{"compound": "Ag1 O4 Ru1(001) surface", "space_group": "I41/a", "method": "DFT (r2SCAN)", "E_vac − EF [eV]": 5.90}
{"compound": "InZr2Te4", "space_group": "P2/m", "system": "(001) surface", "method": "DFT (PBEsol)", "E_vac − EF [eV]": 3.91}